Calculated properties

(2×2) phase of fcc-site O on Ir(111) at 1/4 ML coverage, Cl atom (bonded to Si; one of 2 alike) of intact adsorbed SiH2Cl2, areal coverage of 0.98 per square nanometer by RPBE ΔSCF on r²SCAN+rVV10 geometries (remark: its lab check passed, but had no case like this; at best metastable, as a reacted form is lower) => core-level Cl 2p3/2 binding energy (from the Fermi level, calibrated to one measured line) 199.74 eV
bare TiN(100) versus amorphous SiO2 with 4.1 OH per nm², initial uptake of RuO4 after the inhibitor 1,3-dimethylimidazol-2-ylidene (100 Pa; a layer with a one-molecule gap in each cell wherever it stays, which leaves SiO2 with none), precursor at 10 Pa by transition-state theory on r²SCAN+rVV10 (no better than guessing on published processes) (remark: this method missed its lab check on sticking probabilities; first steps on ideal surfaces, not a film's selectivity; one patch of a glass that a learned potential made; the limits are for a further step that takes 1 s or no time; the slab has a lower form; this approach missed its lab check on selectivity; uptake on SiO2 may be too high; uptake on TiN(100) may be too high) => lower limit of log10 of the uptake rate on TiN(100) over that on SiO2 (150 °C) 11.3, lower limit of log10 of the uptake rate on TiN(100) over that on SiO2 (250 °C) 10.0, lower limit of log10 of the uptake rate on TiN(100) over that on SiO2 (350 °C) 9.1, upper limit of log10 of the uptake rate on TiN(100) over that on SiO2 (150 °C) 23.4, upper limit of log10 of the uptake rate on TiN(100) over that on SiO2 (250 °C) 22.0, upper limit of log10 of the uptake rate on TiN(100) over that on SiO2 (350 °C) 21.1
loss of F⁻ from gaseous RhF4⁻ to give RhF3 by ωB97M-V//ωB97X-D3(BJ) (remark: not checked against measurements) => dissociation energy at 0 K 4.32 eV
rock-salt MgO, magnesium–oxygen divacancy (V_Mg–V_O), charge -1, spin 1/2, about C4v symmetry, nucleus: O with 6 Mg at 2.09 to 2.13 Å, 3.66 Å from the atom with the most spin, mean of 4 alike by r²SCAN on HSE06 geometries => quadrupole coupling eQVzz/h of ¹⁷O -0.60 MHz, net spin on the atom (in its Voronoi cell) 0.019 electrons
(0001)-oriented α-quartz (SiO2) with 9.7 × 10¹⁴ geminal surface hydroxyls per cm², etch step (*O)SiF3 + H2S(g) → *OH + SiF3(SH)(g) (H2S breaking the last Si-O back bond; once the site has reacted with 1 HF), A_cell = 1.44 nm² by r²SCAN+rVV10 (remark: not checked against measurements) => adsorption energy before reaction (negative if bound) -0.45 eV, reaction energy (from the separated reactants to the separated products) 0.72 eV, reaction energy (from the separated reactants to the adsorbed products, before desorption) 0.22 eV, desorption energy of the gaseous product 0.50 eV
Si in Fd-3m, no. 227, ordered alloy with O substituting for 1 of 16 Si atoms, charge-neutral Si15O supercell, space group Imm2, [111] tensile loading, all other stresses zero by r2SCAN (remark: the cell distorts with no load, and only one orientation of that was followed) => volume change (at 15% tensile strain) 11.1 %, volume change (at 17.5% tensile strain) 13.3 %, volume change (at 20% tensile strain) 15.5 %, volume change (at 22.5% tensile strain) 18.3 %
clean cobalt (0001) surface, reaction AcOH → C2H3O2* + H* (by C-H scission; AcOH = acetic acid), in-plane cell area 0.84 nm² by optB88-vdW//r²SCAN+rVV10 (remark: not checked against measurements) => reaction energy (from the separated reactants to the adsorbed products) -0.58 eV
interstitial O in a stack of amorphous Ta2O5 between TiN(001) electrodes, 1.9 Å from the electrode's outer plane at interface 1, 8.6×10¹³ per cm² by LAK (remark: one site in one model; the defect moves or rebonds away from this site; another form of the defect shifts it differently; the oxide holds a little charge at the Fermi level; only its sign was checked against measurements) => shift of the electron barrier (positive if the effective work function rises) 0.07 eV
product complex of the gas-phase ligand exchange Rh(acac)3 + AlH3 → RhH(acac)2 + AlH2(acac), singlet; acac: acetylacetonate by r²SCAN-D4//ωB97X-D3(BJ) (remark: not checked against measurements) => enthalpy at 298 K relative to the separated reactants -216.7 kJ/mol
a free-standing (211) film of 5 cation layers cut from antipolar orthorhombic (Pbca) HfO2, indexed on a 10.0 × 5.2 × 5.0 Å cell, in-plane lattice relaxed, with areas as cut, bare by r²SCAN+rVV10 (remark: not checked against measurements; the k-mesh can miss a band edge) => electron affinity (from the bulk band edge, mean of both faces) 2.75 eV
brookite TiO2 with 4 Te for Ti in 8 formula units, one quasi-random cell, stress-free, space group P1 by r²SCAN+rVV10 (remark: not checked against measurements; the brookite cell's phonons weren't tested) => mean bond length of Te 1.975 Å, effective coordination number of Te 3.9, mean bond length of Ti 1.936 Å, effective coordination number of Ti 5.4
the gas-phase oxidative addition Ru(Me-amd)2(CO) + HCl → RuH(Me-amd)2Cl(CO), Me-amd: N,N'-dimethylacetamidinate by transition-state theory with Eckart tunneling on r²SCAN-D4//ωB97X-D3(BJ) (remark: the same calculation in ωB97M-V missed its lab check on rates; part of the path wasn't followed, so the barrier may be higher; one step's saddle wasn't found in DFT; overstated, as the saddle lies below the reactants; may be far slower at low pressure) => log10 of the rate constant in cm³ molecule⁻¹ s⁻¹ (100 °C, high-pressure limit) -10.6, log10 of the rate constant in cm³ molecule⁻¹ s⁻¹ (200 °C, high-pressure limit) -11.0, log10 of the rate constant in cm³ molecule⁻¹ s⁻¹ (300 °C, high-pressure limit) -11.3, log10 of the rate constant in cm³ molecule⁻¹ s⁻¹ (400 °C, high-pressure limit) -11.5
a 3-atom In cluster on bare GaN(10-10), lowest heaped or upright form by r²SCAN+rVV10 => shortest In-In distance within the cluster 2.94 Å, shortest distance to a surface N atom 2.24 Å, net Bader charge on the cluster 0.78 e, net Hirshfeld spin moment on the cluster 0.6 μB, adhesion energy against the free cluster frozen in this shape (positive if bound) 3.49 eV
the aqueous cleavage of the Ge-Ge bond of GeH(GeH3)(OH)-GeH3 (a cluster model of germanium) by OH⁻, 3 further explicit waters, etchant at 1 mol/L, associative path by r²SCAN-D4/SMD//B3LYP-D4 (remark: this method missed its lab check; the change with temperature is unreliable; ωB97M-V's barriers for Ge and SiGe are far above those from measured etch rates) => log10 of the Eyring rate per bond in s⁻¹ (80 °C, 1 mol/L of etchant) 1.3
gas-phase dissociation MoCpCl → MoCl + Cp by CCSD(T)//ωB97X-D3(BJ) (remark: not checked against measurements) => bond dissociation energy at 0 K 4.04 eV
indium gallium oxide (amorphous, 3 In per 1 Ga), O atom (bonded to 2 In and 1 Ga; 3.13 Å from the defect) at interstitial H (charge -1; as a hydroxyl; nearest metals In at 2.6 Å, Ga at 2.8 Å, Ga at 2.8 Å, In at 2.9 Å and Ga at 3.0 Å) by HSE06 on r²SCAN geometries (remark: such values missed their lab check; a learned potential made the glass; it may ionize in a larger cell; metals trap two of the electrons, and in HSE06 such forms are almost never as stable as charge +1) => quadrupole coupling C_Q of ¹⁷O 4.75 MHz
Ga2O3 in the amorphous state, Ga atom (bonded to 6 O; 2.98 Å from the defect) at interstitial H (charge -1; as H on metal; nearest metals Ga at 1.5 Å, Ga at 2.9 Å, Ga at 2.9 Å, Ga at 3.0 Å and Ga at 3.3 Å) by LAK on r²SCAN geometries (remark: such values missed their lab check; a learned potential made the glass; usually not the lowest form at this charge) => quadrupole coupling C_Q of ⁷¹Ga 8.3 MHz
bare NiAl(110), Cl atom (in Cl3Ge; bonded to Ge) of reacted GeCl4 (split into Cl3Ge (on Al and Ni) and Cl (on Al and Ni)), coverage 1.08 per nm² by PBEsol ΔSCF on r²SCAN+rVV10 geometries (remark: not checked against measurements; other products may be lower) => core-level Cl 2p3/2 binding-energy shift (relative to Cl bonded to Ge in gaseous GeCl4, after adding the adsorbate-free surface's work function) -3.03 eV
the gas-phase dissociative ionization e⁻ + GeF(OH)2 → GeF(OH) + OH⁺ + 2 e⁻ by ωB97M-V//ωB97X-D3(BJ) (remark: not checked against measurements) => thermochemical threshold energy at 0 K 14.86 eV
HfZrO4 in Cmmm, no. 65, C replacing Hf (C_Hf) by DD-RSH-CAM (remark: the carriers may be the host's own; a charge may not be stable) => transition level above valence band (+4/+1) 1.66 eV, transition level below conduction band (+4/+1) 4.79 eV
4H-SiC, C-H pair (C_i–H_i), 4H polytype, charge 0, spin 1/2, about Cs symmetry, nucleus: C with 1 H at 1.09 Å, 1 C at 1.40 Å and 2 Si at 1.81 Å, part of the defect, 1.4 Å from the atom with the most spin by PBEsol on HSE06 geometries => isotropic ¹³C hyperfine coupling a -8.09 MHz, axial ¹³C hyperfine coupling b (A∥ = a + 2b) 8.80 MHz, net spin on the atom (in its Voronoi cell) 0.070 electrons
one CO molecule on free-standing monolayer h-BN with a ten-atom hole (two fused rings) whose 8 rim atoms each carry one H, the relaxed defect's two sides differ, and one is called the upper by RPBE-D3(0) on r²SCAN+rVV10 geometries (remark: r2SCAN+rVV10 missed its lab check on the few such cases measured) => adsorption energy (in its physisorption well on the upper side, negative if bound) -0.148 eV
gaseous MoO2Cl(NEt2), name: chloro(diethylamido)dioxomolybdenum by binary-encounter-Bethe (BEB) theory on Hartree-Fock orbitals with an ωB97M-V threshold (remark: not checked against measurements; Hartree-Fock's electronic state may differ from DFT's) => total electron-impact ionization cross section at 10 eV 0.0719 Å², total electron-impact ionization cross section at 12 eV 0.326 Å², total electron-impact ionization cross section at 15 eV 1.38 Å², total electron-impact ionization cross section at 20 eV 5.53 Å², total electron-impact ionization cross section at 30 eV 12.3 Å², total electron-impact ionization cross section at 50 eV 18.6 Å²
gas-phase reaction As(OEt)3 + NH3 → As(NH2)(OEt)2 + EtOH by ωB97M-V//PBE0-D3(BJ) (remark: not checked against measurements) => reaction enthalpy at 298 K 28.2 kJ/mol, Gibbs energy of reaction at 298 K and 1 bar 22 kJ/mol, Gibbs energy of reaction at 500 K and 1 bar 15 kJ/mol, Gibbs energy of reaction at 700 K and 1 bar 7 kJ/mol